DFT results

ωB97M-V/SMD//B3LYP-D4 predicts that the aqueous cleavage of the Si-Si bond of SiH2F-SiH3 (a cluster model of silicon) by HF2⁻ (3 further explicit waters, etchant at 1 mol/L, associative path) (remark: this method missed its lab check; no saddle was found, so a constrained structure stands in for it) has a Gibbs energy of activation Δ‡G for TS1 measured from the isolated reactants (formation of the Si-F bond, 25 °C) of 29.9 kJ mol⁻¹. DFT (LDA) gives polar orthorhombic (Pca21) HfO2 with Y on 6.25% of the cation sites, Sc on 6.25% of the cation sites and compensating vacancies on 3.12% of the O sites (stress-free, one quasi-random Hf28Y2Sc2O62 cell) (remark: not checked against measurements) a mean optical dielectric constant of 5.04.